Compound, Case, Theory, Remark, Bond length Br-Si (to the surface) [Å], Height above the adsorbate-free surface's top heavy atom [Å]
chlorine-passivated Si(100)-2×1 surface with a single Cl on every dimer atom, "Br atom (bonded to Si of the surface) of reacted HfBr4 (split into Br3ClHf (with Cl from the slab, with no bond to the surface) and Br (on Si)), surface coverage 0.85 nm⁻²", r²SCAN+rVV10, other products may be lower, 2.22, 0.2